Simulation summary

DFT-r2SCAN gives Ta4InGeN2 in P-6m2 a phonon-induced electrical resistivity parallel to the basal plane at 300 K of 51.35 micro-ohm cm, a phonon-limited resistivity along the c axis at 300 K of 198.3 micro-ohm cm, an electron-phonon interaction constant lambda of 1.308 and an electron mean free path at 300 K of 2.119 nm.